Calculated properties

With optB88-vdW//rev-vdW-DF2, we obtain for an adlayer of NH on Ir(100) (1.19 nm² cell) (remark: lies above a mixture of thinner and denser layers in rev-vdW-DF2) a ΔE<sub>f</sub> per adsorbate at 11.8 nm^-2 vs. NH<sub>3</sub>(g) and H<sub>2</sub>(g), mean of 0.34 eV. With rev-vdW-DF2, we obtain for an Al/Cu-terminated η2-CuAl(001) slab (axes b < c < a) with adsorbed CH<sub>3</sub>CH(CH<sub>2</sub>)CH<sub>3</sub> (periodic surface cell of 1.23 square nanometres) (remark: not checked against measurements) a ΔE<sub>f</sub> per adsorbate at 0.8 nm^-2 vs. CH<sub>4</sub>(g) and H<sub>2</sub>(g), mean of 1.69 eV, a ΔE<sub>f</sub> per adsorbate at 1.6 nm^-2 vs. CH<sub>4</sub>(g) and H<sub>2</sub>(g), mean of 1.69 eV, a ΔE<sub>f</sub> per adsorbate at 2.4 nm^-2 vs. CH<sub>4</sub>(g) and H<sub>2</sub>(g), mean of 1.72 eV, a ΔE<sub>f</sub> per adsorbate at 3.2 nm^-2 vs. CH<sub>4</sub>(g) and H<sub>2</sub>(g), mean of 1.74 eV, a ΔE<sub>f</sub> per adsorbate at 4.1 nm^-2 vs. CH<sub>4</sub>(g) and H<sub>2</sub>(g), mean of 1.85 eV and a ΔE<sub>f</sub> per adsorbate at 4.9 nm^-2 vs. CH<sub>4</sub>(g) and H<sub>2</sub>(g), mean of 2.13 eV. Calculations on Al(CH<sub>3</sub>)-covered Al-terminated Ni<sub>2</sub>Al<sub>3</sub>(10-11) (periodic surface cell of 1.21 square nanometres) with rev-vdW-DF2 (remark: not checked against measurements; at best metastable in rev-vdW-DF2; a forced packing, past saturation) yield an average formation energy per adsorbate at a coverage of 11.6 nm⁻², relative to bulk Al and gas-phase CH<sub>4</sub> and H<sub>2</sub> of 0.70 eV. With rev-vdW-DF2, we obtain for an adlayer of CuCp on Al/Cu-terminated θ-CuAl2(101) (periodic surface cell of 1.41 square nanometres) (remark: not checked against measurements; at best metastable in rev-vdW-DF2; lies above a mixture of thinner and denser layers in rev-vdW-DF2) an average formation energy per adsorbate at a coverage of 2.1 nm⁻², relative to bulk Cu and gas-phase CH<sub>4</sub> and H<sub>2</sub> of 5.31 eV. Calculations on an adlayer of atomic Rh on Rh(100) (1.16 nm² cell) with optB88-vdW//rev-vdW-DF2 (remark: not checked against measurements; at best metastable in rev-vdW-DF2; lies above a mixture of thinner and denser layers in rev-vdW-DF2) yield a mean formation energy per adsorbate at 15.5 per nm², against Rh(s) of 0.14 eV. With optB88-vdW//rev-vdW-DF2, we obtain for the atomic-H-covered Al-terminated D023-ZrAl<sub>3</sub>(110) surface (periodic surface cell of 1.47 square nanometres) (remark: not checked against measurements; the surface itself rearranges) an E<sub>f</sub> per adsorbate at 23.8 nm⁻² (average, referenced to H<sub>2</sub>(g)) of -0.03 eV.